formula; symmetry; theory; result
W2BC2; Imm2; r²SCAN; mean atomic volume 9 Å³/atom
In4Sb; P-3m1; r²SCAN; computed VBM–CBM gap 0.0 eV